First-principles data

B3LYP-D4/C-PCM gives the first transition state in the aqueous cleavage of the Si-N bond of Si(NHSiH3)2F-NHSiH3 (a cluster model of silicon nitride) by NH2O⁻ (3 further explicit waters, etchant at 1 mol/L, associative path; at this point: Si-O forms) (remark: the vibrations don't confirm a saddle) a Si-N distance (bond to the leaving group) of 1.703 Å, a magnitude of the imaginary frequency of 23 cm-1, a Si-O distance (forming bond) of 2.969 Å and an angle between the forming bond and the bond to the leaving group of 76 degrees.
r2SCAN+rVV10//rev-vdW-DF2 gives H transfer from adsorbed SiH3N(C(CH3)(NCH(CH3)2))(CH(CH3)2) to the Co/Si-terminated CoSi(100) surface (forming SiH2N(C(CH3)(NCH(CH3)2))(CH(CH3)2)* and H*) (remark: the same calculation in rev-vdW-DF2 missed its lab check; it probably has a faster way to split; the slab's lower magnetic state isn't used) an activation barrier from the adsorbed reactant of 0.59 eV and an energy of the transition state relative to the gas-phase reactant of -2.27 eV.
HSE gives interstitial nickel in PZT 50/50 (R3m, no. 160) (with the pure elements as reservoirs) (remark: a lower state may be missing; a hybrid suits this metal reservoir poorly; not checked against measurements) a formation energy with Fermi level in mid gap of 0.51 eV, a most stable charge with Fermi level in mid gap of 2 e, a formation energy with Fermi level at valence band top (charge +4) of -4.83 eV, a formation energy with Fermi level at valence band top (charge +3) of -4.42 eV, a formation energy with Fermi level at valence band top (charge +2) of -3.42 eV and a formation energy with Fermi level at valence band top (charge +1) of -1.33 eV.
r2SCAN-D4//ωB97X-D3(BJ) predicts that the gas-phase dissociative electron attachment e⁻ + SnH3(CF3) → SnH3⁻ + CF3 (remark: not checked against measurements) has a thermochemical threshold energy at 0 K of 0.75 eV.
LDA on r2SCAN geometries gives slip by 1/6[-1-12] on (111) in ZrC (Fm-3m) (remark: not checked against measurements) a fault energy after the whole slip (relaxed only along the normal) of 2862 mJ/m².
r²SCAN predicts that fcc Rh symmetric tilt Σ5 (210)/[001] GB with Sn solute (substituting for Rh 1.9 Å from the boundary plane, one solute atom per 0.81 nm²) (remark: this method missed its lab check) has a segregation energy from a substitutional site in bulk Rh (negative if bound) of -0.44 eV.
ωB97X-D3(BJ) predicts that gaseous VMe⁺ (quartet, cation of: methylvanadium) (remark: a structure keeps a stray imaginary mode) has a Hirshfeld charge on the V atom of 1.05 e, a Hirshfeld charge on the methyl ligand of -0.05 e, a Hirshfeld spin population on the V atom of 3.00 and a Hirshfeld spin population on the methyl ligand of 0.00.
rev-vdW-DF2 gives an ordered monolayer of the silanetriol C12H28O3Si (O-H* + R-Si(OH)3 → O-Si(OH)2R* + H2O, R = dodecyl) on 4H-SiC(0001), with one OH on each top Si atom (4.88 molecules per nm², 2 per cell) (remark: this kind of calculation missed its lab check; on the hexagonally stacked one of this polytype's two terraces; such tilts were far too large; the silanes aren't cross-linked) a mean tilt of the tails from the surface normal of 26.5 degrees.
binary-encounter-Bethe (BEB) theory on Hartree-Fock orbitals with an ωB97M-V threshold gives gaseous YCl2(NCO) (name: dichloro(isocyanato)yttrium) (remark: not checked against measurements; Hartree-Fock's electronic state may differ from DFT's) an electron-impact ionization rate coefficient (Maxwellian electrons, kT = 2 eV) of 2e-16 m³/s, an electron-impact ionization rate coefficient (Maxwellian electrons, kT = 3 eV) of 2.1e-15 m³/s, an electron-impact ionization rate coefficient (Maxwellian electrons, kT = 5 eV) of 1.6e-14 m³/s and an electron-impact ionization rate coefficient (Maxwellian electrons, kT = 10 eV) of 9e-14 m³/s.
optB88-vdW//rev-vdW-DF2 gives the reaction N2H4* → 2 NH2* on Ru(0001) precovered with 1.9 (Cp) per nm² (1.59 nm² cell) (remark: not checked against measurements) a reaction energy (each species adsorbed separately) of -1.90 eV.
PBE0-D3(BJ) gives the gas-phase reaction B(tBu)Cl2 → BHCl2 + Me2C=CH2 (remark: not checked against measurements) a reaction enthalpy at 298 K of 125.7 kJ/mol and a reaction entropy at 298 K and 1 bar of 167 J/(mol K).
r2SCAN+rVV10 predicts that a free-standing (101) film of 6 cation layers cut from tetragonal (P42/nmc) Hf0.5Zr0.5O2 (indexed on a 3.6 × 3.6 × 5.2 Å cell, Hf and Zr in alternate planes, bare, doped with 1 Ti for Hf per 45 Å² cell, dopants in the second cation layer) (remark: not checked against measurements) has a mean effective coordination number of Ti of 4.7, a mean bond length of Ti of 1.927 Å, a mean Bader charge of Ti of 2.33 e and a mean change in the bond vectors far from the dopants of 0.02 Å.